Computed values

Task: estimate the DD-r2SCAN result for an interstitial tantalum atom in zinc-blende gallium arsenide (space group F4̄3m, No. 216) (in its lowest form at each charge).
Answer: relaxation volume at charge +2, Fermi level at the top of the valence band 17.2 Å³, relaxation volume for q = +2, EF at the CBM 53.7 Å³, strain derivative of the defect formation energy, dE_f/dε, for biaxial tension in the (001) plane, q = +2, EF at the VBM -92 meV/% and formation energy strain slope, uniaxial tension ∥ [110], q = +2, EF − E_VBM = 0 -45 meV/%

Q: What does rev-vdW-DF2//r2SCAN+rVV10 give for the reaction Al(CF3COO)2* + F* + CF3COOH(g) → Al(CF3COO)3* + HF(g) at a top Al atom (originally bonded to 3 O and 3 F) on fluorinated α-Al₂O₃(0001), θ(F) = 15.3 nm⁻² (1.37 nm² cell) (remark: not checked against measurements; a state may be metastable)?
A: The energy change on ligand uptake is -0.45 eV.

Task: estimate the r2SCAN on HSE06 geometries result for a vanadium substitutional on silicon in 4H-silicon carbide (4H polytype, charge 0, spin 1/2, on the quasi-cubic site of Si, about Cs symmetry, nucleus: Si with 4 C at 1.87 to 1.89 Å, 3.09 Å from the atom with the most spin, mean of 2 alike, the lower in isotropic coupling's size of 2 such).
Answer: atomic spin population (Voronoi partitioning) 0.000 electrons

Q: What does DD-PBE0 + transition-state theory with r2SCAN prefactors give for interstitial H in amorphous In-W oxide (In:W = 5:1) (165-atom sample no. 1) (remark: a learned potential made the glass; the activation energy is too high, to judge by measurements on In-Ga-Zn oxides)?
A: The trap-limited defect diffusivity at 100 °C as log10(D in cm²/s), EF at the CBM, trapping in charge state -1 is -22.5, the trap-limited defect diffusivity at 200 °C as log10(D in cm²/s), EF at the CBM, trapping in charge state -1 is -18.0, the trap-limited defect diffusivity at 300 °C as log10(D in cm²/s), EF at the CBM, trapping in charge state -1 is -15.0 and the trap-limited defect diffusivity at 400 °C as log10(D in cm²/s), EF at the CBM, trapping in charge state -1 is -12.9.